Compound	Symmetry	Functional	Reflectance (λ = 450 nm) [%]	Reflectance (λ = 550 nm) [%]	Reflectance (λ = 633 nm) [%]	Reflectance (λ = 650 nm) [%]
orthorhombic FeCo2	#65	r2SCAN meta-GGA	52	53	52	52
monoclinic V8MoRu2	#12	r2SCAN meta-GGA	58	60	61	61
cubic HfMoZn4	#216	r2SCAN meta-GGA	50	48	51	51
monoclinic Ca3Pd2Sn3	#12	r2SCAN meta-GGA	45	52	60	60
SrIrGa3Al	Pmma	r2SCAN meta-GGA	56	54	56	57
MgAg4	C2/m	r2SCAN meta-GGA	71	88	94	94
tetragonal YGaGe	#109	r2SCAN meta-GGA	47	53	57	57
orthorhombic La6Ga5Al	#71	r2SCAN meta-GGA	63	64	58	59